Computed values

In₂GaAsSb₂ (I-4m2, tetragonal) was studied in GGA-PBEsol, where its ΔHf equals -0.1 eV per atom.

Within r²SCAN, Pd4PtAg4 (I4/mmm) is found to have a DOS near EF (about ±0.4 eV) of 0.573 states/eV per atom, a frequency of the highest optical mode at Γ in the computed cell of 175.8 cm^-1 and a mixing energy relative to Pd₅Ag₄ and Pt₅Ag₄ in the I4/mmm structure of -7.821 meV atom⁻¹.